Computed values

Calculations on CsCoMnF6 in Imma with PBE+U yield a maximum atom-resolved spin moment of 3.890 μ_B.
With DFT-PBE, we obtain for Sr3Mn8B6 in Fmmm, orthorhombic a maximum atom-resolved spin moment of 2.460 μ_B.
With DFT-r2SCAN, we obtain for Sr5ScMn2O10 in I4/mmm a maximum atom-resolved spin moment of 3.290 μ_B.
With DFT-r2SCAN, we obtain for CsMnInF6 in Imma a maximum atom-resolved spin moment of 4.610 μ_B.
Calculations on Mo3Co2C in P4132 with DFT-PBE yield a maximum atom-resolved spin moment of 1.140 μ_B.
Calculations on RbNiAlF6 in Imma, orthorhombic with DFT-r2SCAN yield a maximum atom-resolved spin moment of 1.770 μ_B.
With r2SCAN+rVV10, we obtain for Cr2GeO4F2 in Pnma, orthorhombic (remark: not the ground state) a maximum atom-resolved spin moment of 2.387 μ_B.
Calculations on CuFePt2F12 in P-1, triclinic (-1.5% strain applied along the [100] axis) with AM05 yield a maximum atom-resolved spin moment of 3.902 μ_B.
Calculations on Li4RuIrO6 in C2 with DFT-PBEsol yield a maximum atom-resolved spin moment of 1.288 μ_B.
Calculations on Eu2Sr3Sn2As6 in Pbam, orthorhombic with PBE+U yield a maximum atom-resolved spin moment of 6.730 μ_B.
With DFT-r2SCAN, we obtain for VO2 in Imma, orthorhombic (FM) a maximum atom-resolved spin moment of 1.091 μ_B.
With DFT-r2SCAN, we obtain for CdMnSeTe in Cm, monoclinic (-0.75% strain applied along the [100] axis) a maximum atom-resolved spin moment of 4.163 μ_B.